DD-RSH-CAM, as a correction to r²SCAN gives a (110)-oriented K12SiTe3F10 surface (Pmmm, #47) (remark: the crystal distorts in a learned potential) an electron affinity (EA) from the DD-RSH-CAM hybrid functional of -0.85 eV and an ionisation potential of the most stable crystal face calculated with DD-RSH-CAM of 3.93 eV.